When H2O adsorbed on a full inhibitor layer of butylamine (bound by BuNH2 + OH* → C4H10N* + H2O; 4.2 per nm²) on a-HfO2 slab with 6.7 surface OH per nm² (1.19 nm² surface unit cell) is calculated with rev-vdW-DF2//r²SCAN+rVV10 (remark: r2SCAN+rVV10 missed its lab check on layers' densities and losses; one patch of a glass that a learned potential made), the molecular adsorption energy (negative if bound) is -0.75 eV. We ran r²SCAN+rVV10 on a short-circuited thin-film capacitor of (001)-oriented P4mm PbTiO3 contacted by the VO2 planes of two SrVO3(001) electrodes (17 cation planes thick, ending in PbO, cubic perovskite SrVO3 strained to fit the film, abrupt single-domain model, planes counted from the interface that the polarization points away from) (remark: not checked against measurements) and found that its mean cation Bader charge in cation plane 13 is 1.43 e, its mean cation Bader charge in cation plane 14 is 2.29 e, its mean cation Bader charge in cation plane 15 is 1.43 e, its mean cation Bader charge in cation plane 16 is 2.28 e and its mean cation Bader charge in cation plane 17 is 1.43 e.